MACE-MPA-0 (machine-learned potential) gives VGe2 in I4/mmm, No. 139 a formation energy from the elements of -0.13 eV per atom. r²SCAN predicts that Rb2AgNbO4 in I-4, No. 82 has a formation energy from the elements of -2.01 eV per atom. SCAN gives Ca4MgTe5 in R-3m (remark: doubtful: it includes the strain energy of another functional's geometry) a formation energy from the elements of -1.65 eV per atom. GGA-PBEsol predicts that Ti4SeS in P-6m2 has a formation energy from the elements of -0.92 eV per atom. GGA-PBEsol gives NaTaF6 in Fm-3m a formation energy from the elements of -3.23 eV per atom. MACE-MPA-0 (machine-learned potential) gives CdGa2O4 in Imma, No. 74 a formation energy from the elements of -1.68 eV per atom. As measured, CdGa2O4 (cubic) has a formation enthalpy of -1355.6 kJ/mol, or -2.0071 eV/atom (298 K). PBEsol+D3(BJ) gives PbCd5Te3S3 in P1, No. 1 a formation energy from the elements of -0.40 eV per atom. GGA-PBEsol predicts that ZrTiNb2N4 in Pmm2, No. 25 has a formation energy from the elements of -1.56 eV per atom. SevenNet-l3i5 (machine-learned potential) gives YNiHgSn2 in I-4m2, No. 119 a formation energy from the elements of -0.17 eV per atom. r²SCAN predicts that AgCd2Ga in R3m, No. 160 has a formation energy from the elements of 0.03 eV per atom. r²SCAN gives CaLa2Cu in P4mm, No. 99 a formation energy from the elements of -0.01 eV per atom. r²SCAN predicts that InGaSb in P63/mmc has a formation energy from the elements of 0.10 eV per atom. HSE predicts that Fr4ClBr3 in Pm-3m, No. 221 has a formation energy from the elements of -1.91 eV per atom. AM05 predicts that NbTi2RuN4 in P3m1, No. 156 (remark: doubtful: it includes the strain energy of another functional's geometry) has a formation energy from the elements of -0.95 eV per atom. r²SCAN gives Hf2TiNbN in P4/mmm, No. 123 a formation energy from the elements of -0.79 eV per atom. DFT-LDA predicts that V2W2C3 in Imm2 (remark: doubtful: it includes the strain energy of another functional's geometry) has a formation energy from the elements of -0.26 eV per atom. DFT-LDA gives Lu4S in R-3m, No. 166 (remark: doubtful: it includes the strain energy of another functional's geometry) a formation energy from the elements of -0.73 eV per atom. GGA-PBEsol predicts that Li3PSe3S in Cm, No. 8 has a formation energy from the elements of -0.80 eV per atom. GGA-PBEsol predicts that MgCdGe2Bi4 in I-4 has a formation energy from the elements of 0.15 eV per atom. rVV10 predicts that Zr2Pt2S2Te3Se3 in Cm has a formation energy from the elements of -0.72 eV per atom. r²SCAN predicts that Be2CdZnO4 in P3m1, No. 156 has a formation energy from the elements of -1.94 eV per atom. HSE predicts that Cu10AgAu in C2/m, No. 12 has a formation energy from the elements of 0.00 eV per atom. SCAN gives Cs2AlCl5 in P4/mmm, No. 123 a formation energy from the elements of -2.10 eV per atom. HSE gives ScZr2ZnN in P4/mmm, No. 123 a formation energy from the elements of -0.95 eV per atom.